C transport along the (20-21)/[1-210] symmetric tilt grain boundary in hexagonal close-packed Ru | RPBE (remark: the same calculation in r2SCAN missed its lab check) | segregation energy relative to the most stable site in bulk Ru (negative = favourable): -1.15 eV